Calculated properties

dissociative electron capture by gaseous InH(OH)$_{2}$ to give In(OH)$_{2}$⁻ and atomic hydrogen; PBE0-D3(BJ)//ωB97X-D3(BJ) (remark: not checked against measurements); 0 K thermochemical threshold energy: 0.47 eV
the gas-phase dissociative ionization e⁻ + SiMe3(dmp) → SiMe3 + dmp⁺ (rearranged) + 2 e⁻, dmp: 3-dimethylaminopropyl; r²SCAN-D4//ωB97X-D3(BJ) (remark: not checked against measurements); 0 K thermochemical threshold energy: 8.60 eV
dissociative (e,2e) reaction of gas-phase SnH$_{2}$F$_{2}$ leading to neutral SnHF$_{2}$ and the H⁺ ion; PBE0-D3(BJ)//ωB97X-D3(BJ) (remark: not checked against measurements); 0 K thermochemical threshold energy: 16.59 eV
dissociation of an isolated ReOF$_{5}$ molecule into ReF$_{5}$ and O⁻ upon capture of a free electron; PBE0-D3(BJ)//ωB97X-D3(BJ) (remark: not checked against measurements); 0 K thermochemical threshold energy: 3.45 eV
dissociation of an isolated GeFBr molecule into GeF and Br⁻ upon capture of a free electron; CCSD(T)//ωB97X-D3(BJ) (remark: not checked against measurements); 0 K thermochemical threshold energy: 0.30 eV
dissociation of an isolated HNCO molecule into HNC and O⁻ upon capture of a free electron, parent molecule: isocyanic acid; CCSD(T)//ωB97X-D3(BJ) (remark: not checked against measurements); 0 K thermochemical threshold energy: 4.26 eV
gas-phase dissociative ionization e⁻ + Hf(tBu)(OMe)3 → Hf(OMe)3⁺ + tBu + 2 e⁻; ωB97M-V//ωB97X-D3(BJ) (remark: not checked against measurements); 0 K thermochemical threshold energy: 8.88 eV
gas-phase dissociative ionization e⁻ + SnH2(thf) → SnH2⁺ (as loosely held pieces) + THF + 2 e⁻, thf: tetrahydrofuran; CCSD(T)//ωB97X-D3(BJ) (remark: not checked against measurements); 0 K thermochemical threshold energy: 8.49 eV
dissociative electron attachment to gas-phase SnH$_{2}$(OH$_{2}$) producing SnH$_{2}$⁻ and H$_{2}$O; ωB97M-V//ωB97X-D3(BJ) (remark: not checked against measurements); 0 K thermochemical threshold energy: -0.65 eV
dissociative electron capture by gaseous C$_{2}$F$_{5}$COF to give CF$_{3}$CFCFO⁻ and atomic fluorine, parent molecule: pentafluoropropionyl fluoride; r²SCAN-D4//ωB97X-D3(BJ) (remark: not checked against measurements); 0 K thermochemical threshold energy: 1.49 eV
the gas-phase dissociative electron attachment e⁻ + V(O)H → VO + H⁻; CCSD(T)//ωB97X-D3(BJ) (remark: not checked against measurements; some of this molecule's thresholds have a large triples correction); 0 K thermochemical threshold energy: 1.79 eV
ion-pair production in the gas phase (e + TaCl$_{2}$Br → TaCl$_{2}$⁺ + Br⁻ + e); CCSD(T)//ωB97X-D3(BJ) (remark: not checked against measurements; a ground state's spin is unsure); 0 K thermochemical threshold energy: 8.55 eV
gas-phase dissociative ionization e⁻ + AlF3(NCMe) → AlF2(NCMe) + F⁺ + 2 e⁻, NCMe: acetonitrile; ωB97M-V//ωB97X-D3(BJ) (remark: not checked against measurements); 0 K thermochemical threshold energy: 24.65 eV
gas-phase dissociative ionization e⁻ + Al(tBu)2 → Al(tBu)⁺ + tBu + 2 e⁻; CCSD(T)//ωB97X-D3(BJ) (remark: not checked against measurements); 0 K thermochemical threshold energy: 8.48 eV
gas-phase dissociative ionization e⁻ + BCl(OtBu) → BCl + OtBu⁺ (rearranged) + 2 e⁻; B2GP-PLYP-D3(BJ)//ωB97X-D3(BJ) (remark: not checked against measurements); 0 K thermochemical threshold energy: 10.18 eV
the gas-phase dissociative ionization e⁻ + SiF(NHMe) → Si(NHMe)⁺ + F + 2 e⁻; PBE0-D3(BJ)//ωB97X-D3(BJ) (remark: not checked against measurements); 0 K thermochemical threshold energy: 12.86 eV
gas-phase dissociative electron attachment e⁻ + InMe(NEtMe) → In(NEtMe) + CH3⁻; r²SCAN-D4//ωB97X-D3(BJ) (remark: not checked against measurements); 0 K thermochemical threshold energy: 0.87 eV
the gas-phase ion-pair formation e⁻ + MoCl5(NHMe2) → MoCl4(NHMe2)⁺ + Cl⁻ + e⁻; r²SCAN-D4//ωB97X-D3(BJ) (remark: not checked against measurements); 0 K thermochemical threshold energy: 6.40 eV
gas-phase dissociative electron attachment e⁻ + MnCp(NH2) → MnCp + NH2⁻; B2GP-PLYP-D3(BJ)//ωB97X-D3(BJ) (remark: not checked against measurements); 0 K thermochemical threshold energy: 2.60 eV
gas-phase dissociative ionization e⁻ + Ru(EtCp)Me(CO) → Ru(EtCp)Me⁺ + CO + 2 e⁻; B2GP-PLYP-D3(BJ)//ωB97X-D3(BJ) (remark: not checked against measurements); 0 K thermochemical threshold energy: 8.92 eV
ion-pair production in the gas phase (e + Ge$_{2}$H$_{6}$ → GeH$_{2}$(GeH$_{3}$)⁺ + H⁻ + e); PBE0-D3(BJ)//ωB97X-D3(BJ) (remark: not checked against measurements); 0 K thermochemical threshold energy: 10.23 eV
dissociation of an isolated AsOF molecule into AsO and F⁻ upon capture of a free electron; CCSD(T)//ωB97X-D3(BJ) (remark: not checked against measurements); 0 K thermochemical threshold energy: 1.50 eV
electron-impact cracking of TiCl$_{4}$(NH$_{3}$) gas to TiCl$_{3}$(NH$_{3}$)⁺ + Cl + 2e⁻; PBE0-D3(BJ)//ωB97X-D3(BJ) (remark: not checked against measurements); 0 K thermochemical threshold energy: 10.57 eV
electron-impact cracking of NbBr$_{2}$ gas to NbBr⁺ + Br + 2e⁻; CCSD(T)//ωB97X-D3(BJ) (remark: not checked against measurements); 0 K thermochemical threshold energy: 11.52 eV
the gas-phase ion-pair formation e⁻ + MoHCl → MoH⁺ + Cl⁻ + e⁻; PBE0-D3(BJ)//ωB97X-D3(BJ) (remark: not checked against measurements); 0 K thermochemical threshold energy: 8.04 eV
the gas-phase ion-pair formation e⁻ + CClBrI2 → CBrI2⁺ + Cl⁻ + e⁻; CCSD(T)//ωB97X-D3(BJ) (remark: not checked against measurements); 0 K thermochemical threshold energy: 6.85 eV
the gas-phase ion-pair formation e⁻ + FeF2(CO)3 → FeF2(CO)2⁻ + CO⁺ + e⁻; r²SCAN-D4//ωB97X-D3(BJ) (remark: not checked against measurements; a ground state's spin is unsure); 0 K thermochemical threshold energy: 11.53 eV
dissociative electron attachment to gas-phase Nb(SH)$_{2}$ producing Nb(SH)⁻ and SH; CCSD(T)//ωB97X-D3(BJ) (remark: not checked against measurements; a ground state's spin is unsure; spin-contaminated); 0 K thermochemical threshold energy: 2.73 eV
ion-pair production in the gas phase (e + SnH$_{3}$(SH) → SnH$_{2}$(SH)⁺ + H⁻ + e); ωB97M-V//ωB97X-D3(BJ) (remark: not checked against measurements); 0 K thermochemical threshold energy: 9.61 eV
dissociative attachment (e + SnBr → Sn⁻ + Br, gas phase); CCSD(T)//ωB97X-D3(BJ) (remark: not checked against measurements); 0 K thermochemical threshold energy: 2.04 eV
reaction Ir(PF$_{3}$)(g) + e⁻ → Ir⁺(g) + PF$_{3}$(g) + 2e⁻; CCSD(T)//ωB97X-D3(BJ) (remark: not checked against measurements; a ground state's spin is unsure); 0 K thermochemical threshold energy: 11.34 eV
gas-phase dissociative electron attachment e⁻ + HMe-amd → CH3NCCH3⁻ + NHMe, parent molecule: N,N'-dimethylacetamidine; CCSD(T)//ωB97X-D3(BJ) (remark: not checked against measurements); 0 K thermochemical threshold energy: 3.24 eV